{"formula": "molybdenum monocarbide (MoC)", "sg": "P-6m2, no. 187", "case": "vacancy-mediated Pt diffusion, on C's site, paired with a vacancy of C", "xc": "DFT (r2SCAN)", "QTAIM (Bader) net atomic charge of Pt at the saddle point [e]": -0.61, "m_Pt at the TS [μ_B]": 0, "relaxation volume ΔV_rel at the transition state [Å3]": 16.7, "minimum Pt-C distance at the transition state [angstrom]": 2.12, "minimum Pt-Mo distance at the transition state [angstrom]": 2.28}
{"formula": "gold dialuminide (AuAl2)", "sg": "Fm-3m, no. 225", "case": "vacancy-mediated Pt diffusion, starting from Pt on Al's site and a vacancy of Al, whose lowest pair has Pt moved to Au's site", "xc": "DFT (r2SCAN)", "Q_Bader(Pt), lowest-energy state [e]": -3.22, "magnetic moment of Pt in the lowest-energy state [μ_B]": 0, "defect relaxation volume in the ground state [Å3]": -0.6, "shortest Pt-Al distance in the lowest-energy state [angstrom]": 2.46, "shortest Pt-Au distance in the lowest-energy state [angstrom]": 2.75}
{"formula": "ditantalum carbide (Ta2C)", "sg": "P-3m1, no. 164", "case": "vacancy-mediated Pt diffusion, on Ta's site, paired with a vacancy of Ta", "xc": "DFT (r2SCAN)", "QTAIM (Bader) net atomic charge of Pt at the saddle point [e]": -1.35, "m_Pt at the TS [μ_B]": 0, "relaxation volume ΔV_rel at the transition state [Å3]": -5.4, "minimum Pt-C distance at the transition state [angstrom]": 2.25, "minimum Pt-Ta distance at the transition state [angstrom]": 2.65}
{"formula": "bare Si0.5Ge0.5(100), with buckled dimers (p(2×2))", "case": "Pt atom (in C8H13Pt; bonded to 3 C, and to Ge of the surface) of reacted Pt(MeCp)Me3 (split into C8H13Pt (on Ge and Si) and CH3 (on Si)), coverage 0.82 per nm²", "xc": "r2SCAN on r2SCAN+rVV10 geometries", "remark": "one random arrangement of the alloy; other products may be lower; less sure, as electrons probably drifted into a level that the hole pulls down", "Bader charge of Pt with the core hole (hole charge included) [e]": 0.21, "core-hole-induced increase in the adsorbate's Bader electron count (overestimates CT)": 0.50}